Q: What does HSE06 give for Ti3Co (P63/mmc)?
A: The mean density of states in a window of roughly ±0.2 eV centred on EF is 0.875 states/eV per atom.

Task: estimate the AM05 result for ordered Ba0.5Ca0.5Au (P4/mmm, tetragonal).
Answer: mean density of states in a window of roughly ±0.2 eV centred on EF 0.714 states/eV per atom

Task: estimate the AM05 result for Mn2RhIn (F-43m, cubic) (remark: not the ground state).
Answer: mean density of states in a window of roughly ±0.2 eV centred on EF 1.017 states/eV per atom, mean Fermi velocity ⟨vF⟩ 2.235 10⁵ m/s, spin polarisation in the vicinity of the Fermi level -51.39 % and largest local spin magnetic moment μ_spin 3.473 μB

Q: What does r2SCAN give for MgPtNiZn (I-4m2, tetragonal)?
A: The mean density of states in a window of roughly ±0.2 eV centred on EF is 0.281 states/eV per atom, the mean Fermi velocity ⟨vF⟩ is 8.416 10⁵ m/s, the intraband plasma frequency ωp (isotropic average) is 6.448 eV, the in-plane Drude plasma frequency is 5.631 eV, the Drude ħω_p (c-axis component) is 7.829 eV and the ρ0λ averaged over transport directions is 10.82 10⁻¹⁶ Ω m².

Q: What does r2SCAN give for HfMo (Fd-3m, cubic)?
A: The mean density of states in a window of roughly ±0.2 eV centred on EF is 1.135 states/eV per atom and the mean Fermi velocity ⟨vF⟩ is 5.273 10⁵ m/s.

Q: What does r2SCAN give for hexagonal ZrO (P-62m, hexagonal)?
A: The mean density of states in a window of roughly ±0.2 eV centred on EF is 0.029 states/eV per atom.

Task: estimate the LDA result for Mo2Ni (I4/mcm).
Answer: mean density of states in a window of roughly ±0.2 eV centred on EF 1.052 states/eV per atom

Task: estimate the PBEsol result for rutile-type IrO2 (uniaxial strain ∥ [100]: +2%).
Answer: mean density of states in a window of roughly ±0.2 eV centred on EF 0.479 states/eV per atom, strain energy per atom 1.307 meV atom⁻¹ and stress along the uniaxial loading direction (positive for tension) 2.051 GPa

Task: estimate the PBEsol result for V3Cu2 (I4/mmm, tetragonal) (under 3 GPa pressure).
Answer: mean density of states in a window of roughly ±0.2 eV centred on EF 0.721 states/eV per atom

Task: estimate the r²SCAN+SOC result for SrYAl4 (F-43m, cubic).
Answer: mean density of states in a window of roughly ±0.2 eV centred on EF 0.542 states/eV per atom

Task: estimate the BLYP result for TaIr2Cu (I4/mmm, tetragonal) ((001) in-plane biaxial strain of +1.6%, no out-of-plane cell relaxation).
Answer: mean density of states in a window of roughly ±0.2 eV centred on EF 0.514 states/eV per atom, mean Fermi velocity ⟨vF⟩ 5.287 10⁵ m/s, strain energy per atom 10.60 meV atom⁻¹ and average of the two in-plane principal stresses (tension taken as positive) 6.794 GPa

Q: What does HSE06 give for HfTa2 (P-6m2) (on the lattice of HfZr2)?
A: The mean density of states in a window of roughly ±0.2 eV centred on EF is 0.864 states/eV per atom and the mean Fermi velocity ⟨vF⟩ is 4.338 10⁵ m/s.

Task: estimate the HISS result for Ge3C (R-3m).
Answer: mean density of states in a window of roughly ±0.2 eV centred on EF 0.046 states/eV per atom

Q: What does HSE06 give for Mn6N (P-31m) (+1.6% biaxial strain in the (0001) plane)?
A: The mean density of states in a window of roughly ±0.2 eV centred on EF is 0.585 states/eV per atom, the strain energy per atom is 6.271 meV atom⁻¹ and the average of the two in-plane principal stresses (tension taken as positive) is 6.678 GPa.

Task: estimate the r2SCAN result for cubic SrFeO3 (uniaxial strain ∥ [001]: +1.5%).
Answer: mean density of states in a window of roughly ±0.2 eV centred on EF 0.160 states/eV per atom, spin polarisation in the vicinity of the Fermi level 17.79 %, largest local spin magnetic moment μ_spin 3.304 μB, strain energy per atom 1.331 meV atom⁻¹ and stress along the uniaxial loading direction (positive for tension) 2.748 GPa
In experiments on unstrained SrFeO3 (cubic perovskite, Pm-3m), the ordered moment is 2.7 μB (for Fe, spiral order, near-stoichiometric oxygen).

Task: estimate the SOGGA11 result for Sc2GeO4 (R-3m, rhombohedral).
Answer: mean density of states in a window of roughly ±0.2 eV centred on EF 0.308 states/eV per atom

Q: What does HSE06 give for TaCoIrAl (Pmmm, orthorhombic) (fixed TaRuIrAl cell)?
A: The mean density of states in a window of roughly ±0.2 eV centred on EF is 0.261 states/eV per atom, the spin polarisation in the vicinity of the Fermi level is 45.02 % and the largest local spin magnetic moment μ_spin is 1.831 μB.

Task: estimate the r2SCAN result for Ta4FeCo (I422, tetragonal).
Answer: mean density of states in a window of roughly ±0.2 eV centred on EF 0.944 states/eV per atom

Q: What does HSE12s+SOC give for CaPt3Cu2 (P6/mmm, hexagonal) (remark: doubtful)?
A: The mean density of states in a window of roughly ±0.2 eV centred on EF is 0.274 states/eV per atom.

Q: What does r2SCAN give for CaLa2Ga3 (P4/mmm)?
A: The mean density of states in a window of roughly ±0.2 eV centred on EF is 0.682 states/eV per atom.

Task: estimate the PBEsol result for Ti6Ga2C (P4/mmm, tetragonal) (uniaxial strain ∥ [001]: +1%).
Answer: mean density of states in a window of roughly ±0.2 eV centred on EF 1.016 states/eV per atom, strain energy per atom 0.696 meV atom⁻¹ and stress along the uniaxial loading direction (positive for tension) 1.465 GPa

Task: estimate the HISS result for YPd2Al3 (P6/mmm, hexagonal) ((10-10) in-plane biaxial strain of +3%, no out-of-plane cell relaxation).
Answer: mean density of states in a window of roughly ±0.2 eV centred on EF 0.353 states/eV per atom, strain energy per atom 27.48 meV atom⁻¹ and average of the two in-plane principal stresses (tension taken as positive) 7.836 GPa

Q: What does HSEsol+SOC give for La2TaNb3Ru4 (C222, orthorhombic)?
A: The mean density of states in a window of roughly ±0.2 eV centred on EF is 0.614 states/eV per atom.

Task: estimate the LDA result for Rh3Al (I4/mmm, tetragonal).
Answer: mean density of states in a window of roughly ±0.2 eV centred on EF 0.828 states/eV per atom and mean Fermi velocity ⟨vF⟩ 2.273 10⁵ m/s

Task: estimate the r2SCAN result for HfCo2In (Fm-3m).
Answer: mean density of states in a window of roughly ±0.2 eV centred on EF 0.475 states/eV per atom, mean Fermi velocity ⟨vF⟩ 3.825 10⁵ m/s, spin polarisation in the vicinity of the Fermi level 15.45 % and largest local spin magnetic moment μ_spin 0.887 μB

Task: estimate the r2SCAN result for Ti4Cd3 (P6/mmm, hexagonal) (remark: doubtful).
Answer: mean density of states in a window of roughly ±0.2 eV centred on EF 0.810 states/eV per atom, largest local spin magnetic moment μ_spin 0.895 μB and spin polarisation in the vicinity of the Fermi level -0.11 %

Q: What does optB88-vdW give for Sr2Ir2GaGe (P4mm)?
A: The mean density of states in a window of roughly ±0.2 eV centred on EF is 0.520 states/eV per atom.

Task: estimate the LDA (VWN) result for Zr2HfN3 (Immm, orthorhombic).
Answer: mean density of states in a window of roughly ±0.2 eV centred on EF 0.326 states/eV per atom

Q: What does r2SCAN give for B2 RuAl (Pm-3m)?
A: The mean density of states in a window of roughly ±0.2 eV centred on EF is 0.750 states/eV per atom, the mean Fermi velocity ⟨vF⟩ is 5.863 10⁵ m/s, the intraband plasma frequency ωp (isotropic average) is 8.031 eV and the ρ0λ averaged over transport directions is 5.551 10⁻¹⁶ Ω m².

Q: What does WC give for C15 ZrCo2 (uniaxial strain ∥ [001]: -0.8%)?
A: The mean density of states in a window of roughly ±0.2 eV centred on EF is 1.260 states/eV per atom.

Q: What does SOGGA11 give for In3Bi2 (P-3m1, trigonal) (fixed In3Sb2 cell)?
A: The mean density of states in a window of roughly ±0.2 eV centred on EF is 0.367 states/eV per atom.

Task: estimate the PBEsol+SOC result for ZrNbAl6 (C2/m, monoclinic).
Answer: mean density of states in a window of roughly ±0.2 eV centred on EF 0.291 states/eV per atom